DFT results

[rVV10] AgCuTcCl6 (space group R3): formation energy = -0.72 eV/atom